[r2SCAN meta-GGA] orthorhombic Ti11Na4O24 in Cmcm: formation energy from the elements = -3.14 eV atom⁻¹